Relaxed structures from a DFT study of P on N's site next to a vacancy of Ga in GaN (P63mc)

They can include metastable forms, forms that only their symmetry keeps from distorting, and reference structures, such as a clean host or a free molecule. Many lattices were held, and may come from another functional. Learned potentials proposed many of the starting structures, and made any amorphous part.

A supercell with the defect (35 Ga, 35 N and 1 P atoms, charge -3), relaxed in r2SCAN:
71
Lattice="-7.9599 2.7574 5.1846 7.9599 -2.7574 5.1846 4.7759 8.2721 5.1846" pbc="T T T"
N 0.01 1.831 1.968
Ga -1.576 0.901 2.611
Ga 1.601 0.9 2.601
N 4.77 0.925 4.543
N 3.127 3.651 4.544
N 6.397 -1.817 4.563
N -1.606 0.923 4.563
N 1.613 0.902 4.552
N 0.005 3.616 4.556
N -3.19 3.669 4.551
Ga 4.759 4.573 5.065
Ga 4.81 -0.908 5.2
Ga -3.188 1.847 5.194
Ga 0.014 1.801 5.195
Ga 3.178 1.843 5.188
Ga 6.362 1.842 5.189
Ga -1.591 4.617 5.171
Ga 1.57 4.595 5.179
Ga 3.199 7.359 5.176
N 4.773 4.544 7.013
N 3.194 1.824 7.125
N 6.361 1.813 7.127
N -3.179 1.853 7.147
N -4.783 4.589 7.14
N -1.584 4.584 7.134
N 1.581 4.612 7.122
N 7.957 4.613 7.132
N 6.389 7.349 7.119
N 0.006 7.361 7.13
N 3.179 7.359 7.117
N 4.795 -0.924 7.154
N 0.014 1.836 7.153
N -3.192 7.351 7.408
Ga -1.613 6.448 7.741
Ga 4.782 6.378 7.726
Ga -4.77 6.452 7.747
Ga -1.588 0.936 7.799
Ga 1.616 0.935 7.815
Ga 4.777 0.923 7.788
Ga 7.955 0.925 7.795
Ga -3.183 3.698 7.775
Ga 0.012 3.687 7.789
Ga 3.2 3.686 7.794
Ga 6.345 3.677 7.798
Ga 9.532 3.681 7.798
Ga 1.591 6.441 7.779
Ga 7.964 6.435 7.795
Ga 0.008 9.186 7.785
N 2.988 3.564 9.64
N 6.563 3.552 9.643
N -0.037 3.677 9.737
N 9.591 3.679 9.74
N -1.57 6.409 9.726
N 1.537 6.447 9.727
N 8.039 6.443 9.74
N -3.175 9.218 9.744
N 0.01 9.187 9.736
N 1.591 0.89 9.756
P 4.782 5.889 9.917
Ga 1.618 4.591 10.348
Ga 7.936 4.579 10.35
Ga 0.032 1.851 10.378
Ga 3.19 1.881 10.363
Ga -0.025 7.346 10.378
Ga 3.154 7.336 10.404
Ga 6.407 7.332 10.404
Ga -1.588 10.101 10.365
N 1.569 4.605 12.318
N 3.151 7.388 12.377
N 6.404 7.384 12.377
Ga 4.777 6.422 12.937

A supercell with the defect (35 Ga, 35 N and 1 P atoms, charge -3), relaxed in HSE06:
71
Lattice="-7.9599 2.7574 5.1846 7.9599 -2.7574 5.1846 4.7759 8.2721 5.1846" pbc="T T T"
N 0.01 1.83 1.968
Ga -1.576 0.901 2.609
Ga 1.602 0.9 2.6
N 4.77 0.924 4.543
N 3.128 3.65 4.549
N 6.396 -1.816 4.563
N -1.607 0.925 4.563
N 1.614 0.904 4.552
N 0.007 3.613 4.556
N -3.19 3.67 4.551
Ga 4.76 4.572 5.066
Ga 4.81 -0.909 5.198
Ga -3.189 1.849 5.193
Ga 0.014 1.8 5.194
Ga 3.178 1.842 5.188
Ga 6.362 1.841 5.189
Ga -1.588 4.616 5.169
Ga 1.57 4.594 5.179
Ga 3.199 7.359 5.175
N 4.773 4.541 7.016
N 3.194 1.821 7.125
N 6.361 1.81 7.126
N -3.179 1.853 7.147
N -4.783 4.589 7.141
N -1.585 4.585 7.135
N 1.578 4.612 7.122
N 7.959 4.614 7.131
N 6.39 7.35 7.118
N 0.006 7.361 7.132
N 3.178 7.36 7.117
N 4.795 -0.925 7.154
N 0.014 1.836 7.153
N -3.192 7.351 7.428
Ga -1.613 6.448 7.743
Ga 4.781 6.377 7.716
Ga -1.588 0.936 7.798
Ga 1.616 0.934 7.815
Ga 4.777 0.922 7.786
Ga 7.955 0.924 7.794
Ga -3.183 3.698 7.773
Ga 0.011 3.687 7.789
Ga 3.197 3.684 7.793
Ga 6.348 3.676 7.797
Ga 9.532 3.681 7.798
Ga 1.591 6.44 7.777
Ga 7.964 6.434 7.794
Ga -4.77 6.452 7.75
Ga 0.008 9.185 7.785
N 6.579 3.542 9.636
N 2.973 3.556 9.634
N -0.04 3.676 9.737
N 9.594 3.678 9.741
N -1.569 6.409 9.732
N 1.535 6.447 9.727
N 8.04 6.442 9.74
N -3.175 9.219 9.749
N 0.01 9.187 9.737
N 1.589 0.888 9.756
P 4.782 5.889 9.915
Ga 1.617 4.59 10.347
Ga 7.936 4.578 10.349
Ga 0.031 1.851 10.377
Ga 3.188 1.88 10.361
Ga -0.024 7.346 10.377
Ga 3.148 7.339 10.405
Ga 6.413 7.335 10.406
Ga -1.589 10.101 10.363
N 1.569 4.605 12.319
N 3.15 7.389 12.379
N 6.405 7.384 12.38
Ga 4.777 6.421 12.937

A supercell with the defect (35 Ga, 35 N and 1 P atoms, charge -3), relaxed in PBEsol:
71
Lattice="-7.9599 2.7574 5.1846 7.9599 -2.7574 5.1846 4.7759 8.2721 5.1846" pbc="T T T"
N 0.01 1.833 1.967
Ga -1.575 0.902 2.61
Ga 1.601 0.902 2.601
N 4.77 0.926 4.542
N 3.129 3.652 4.543
N 6.397 -1.817 4.562
N -1.604 0.921 4.562
N 1.611 0.901 4.552
N 0.004 3.62 4.555
N -3.19 3.672 4.551
Ga 4.759 4.574 5.072
Ga 4.808 -0.908 5.198
Ga -3.187 1.847 5.193
Ga 0.013 1.802 5.194
Ga 3.176 1.842 5.188
Ga 6.361 1.844 5.188
Ga -1.591 4.621 5.17
Ga 1.57 4.595 5.179
Ga 3.2 7.359 5.178
N 4.773 4.545 7.017
N 3.194 1.826 7.125
N 6.362 1.816 7.127
N -3.179 1.854 7.146
N -4.783 4.592 7.139
N -1.585 4.588 7.133
N 1.581 4.613 7.123
N 7.958 4.614 7.131
N 0.006 7.363 7.13
N 3.18 7.359 7.119
N 6.388 7.35 7.12
N 4.795 -0.923 7.153
N 0.014 1.838 7.152
N -3.191 7.355 7.389
Ga 4.782 6.379 7.742
Ga -4.768 6.455 7.746
Ga -1.614 6.452 7.74
Ga -1.588 0.936 7.798
Ga 1.616 0.936 7.814
Ga 4.777 0.924 7.787
Ga 7.956 0.927 7.794
Ga -3.183 3.699 7.774
Ga 0.011 3.688 7.788
Ga 3.198 3.687 7.795
Ga 6.348 3.68 7.798
Ga 9.533 3.683 7.796
Ga 1.591 6.442 7.779
Ga 7.964 6.437 7.795
Ga 0.008 9.188 7.784
N 2.997 3.573 9.644
N 6.551 3.563 9.647
N -0.037 3.679 9.736
N 9.59 3.68 9.74
N -1.571 6.413 9.725
N 1.539 6.448 9.727
N 8.037 6.443 9.74
N -3.175 9.217 9.744
N 0.01 9.189 9.735
N 1.591 0.892 9.755
P 4.782 5.835 9.936
Ga 1.616 4.593 10.347
Ga 7.937 4.58 10.35
Ga 0.031 1.852 10.377
Ga 3.189 1.883 10.362
Ga -0.022 7.348 10.376
Ga 3.166 7.329 10.398
Ga 6.395 7.324 10.399
Ga -1.589 10.101 10.366
N 1.57 4.606 12.317
N 3.152 7.389 12.375
N 6.403 7.385 12.376
Ga 4.777 6.424 12.938

A supercell with the defect (35 Ga, 35 N and 1 P atoms, charge -3), relaxed in RPBE:
71
Lattice="-7.9599 2.7574 5.1846 7.9599 -2.7574 5.1846 4.7759 8.2721 5.1846" pbc="T T T"
N 0.01 1.836 1.967
Ga -1.575 0.902 2.611
Ga 1.6 0.903 2.601
N 4.772 0.927 4.545
N 3.131 3.653 4.536
N 6.397 -1.817 4.564
N -1.601 0.916 4.563
N 1.608 0.898 4.552
N 0.001 3.626 4.556
N -3.188 3.668 4.552
Ga 4.759 4.576 5.075
Ga 4.806 -0.908 5.2
Ga -3.185 1.843 5.194
Ga 0.012 1.804 5.194
Ga 3.176 1.842 5.188
Ga 6.365 1.847 5.188
Ga -1.595 4.626 5.171
Ga 1.572 4.596 5.179
Ga 3.198 7.358 5.177
N 4.773 4.55 7.016
N 3.194 1.83 7.127
N 6.363 1.822 7.129
N -3.179 1.853 7.147
N -4.782 4.59 7.14
N -1.584 4.587 7.134
N 1.586 4.611 7.125
N 7.953 4.613 7.133
N 0.007 7.363 7.129
N 3.183 7.358 7.121
N 6.383 7.35 7.123
N 4.795 -0.922 7.155
N 0.014 1.84 7.152
N -3.191 7.353 7.335
Ga -4.763 6.457 7.738
Ga -1.617 6.454 7.731
Ga -1.587 0.935 7.797
Ga 1.616 0.936 7.812
Ga 4.778 0.925 7.787
Ga 7.957 0.93 7.793
Ga -3.182 3.699 7.775
Ga 0.013 3.69 7.788
Ga 3.205 3.691 7.803
Ga 6.341 3.685 7.806
Ga 9.534 3.684 7.793
Ga 1.592 6.443 7.779
Ga 4.781 6.381 7.763
Ga 7.962 6.437 7.796
Ga 0.006 9.189 7.782
N 3.042 3.593 9.664
N 6.505 3.586 9.668
N -0.029 3.682 9.737
N 9.583 3.682 9.74
N -1.573 6.415 9.718
N 1.542 6.45 9.727
N 8.033 6.446 9.741
N -3.178 9.215 9.735
N 0.009 9.189 9.736
N 1.594 0.895 9.756
P 4.783 5.797 9.948
Ga 1.628 4.594 10.347
Ga 7.926 4.582 10.348
Ga 0.032 1.854 10.378
Ga 3.195 1.885 10.363
Ga -0.023 7.347 10.376
Ga 3.185 7.319 10.39
Ga 6.377 7.316 10.391
Ga -1.592 10.1 10.366
N 1.571 4.608 12.316
N 3.153 7.389 12.371
N 6.401 7.387 12.372
Ga 4.777 6.42 12.928
